HSE06 ΔSCF on r2SCAN+rVV10 geometries run on amorphous SiO2 with 4.1 OH per nm², N atom (in C12H34N4Zr; bonded to H, 2 C and Zr) of reacted Zr(NEtMe)4 (turned into C12H34N4Zr (with H2 from the slab, on O)), coverage 0.69 per nm² (remark: its lab check passed, but had no case like this; one small patch, and a learned potential made the glass; the surface is metastable, as it has a lower form; other products may be lower) finished: core-level N 1s binding energy (from the vacuum level of the adsorbate-free surface, calibrated to one measured line) = 406.16 eV
HSE06 ΔSCF on r2SCAN+rVV10 geometries run on (0001) surface of β-Si3N4 with NH2 and NH coverages of 6.0 and 6.0 nm⁻², surface N atom (bonded to 2 H and Si, and to Hf of the adsorbate; donating an H bond to N; level with the adsorbate-free surface's top heavy atom) beside intact adsorbed Hf(OEt)4, adsorbate coverage of 0.67 per nm² (remark: its lab check passed, but had no case like this) finished: core-level N 1s binding energy (from the vacuum level of the adsorbate-free surface, calibrated to one measured line) = 402.47 eV, core-level N 1s binding-energy shift (relative to the substrate's own line) = 2.04 eV
RPBE ΔSCF on r2SCAN+rVV10 geometries run on O-precovered Ru(0001) (0.25 ML, hcp sites, 2×2), N atom (bonded to 2 C and Si, and to Ru of the surface) of intact adsorbed SiH3(NMe2), adsorbate coverage of 0.99 per nm² (remark: its lab check passed, but had no case like this; at best metastable, as a reacted form is lower) finished: core-level N 1s binding energy (from the Fermi level, calibrated to one measured line) = 399.12 eV
r2SCAN ΔSCF on r2SCAN+rVV10 geometries run on hydroxylated monoclinic HfO2(-111), with 2.3 terminal OH and 2.3 bridging OH per nm², N atom (bonded to 2 C and Zr, and to Hf of the surface; one of 2 alike) of intact adsorbed Zr(NMe2)4, coverage 0.76 per nm² (remark: its lab check passed, but had no case like this; at best metastable, as a reacted form is lower) finished: core-level N 1s binding energy (from the vacuum level of the adsorbate-free surface, calibrated to one measured line) = 402.75 eV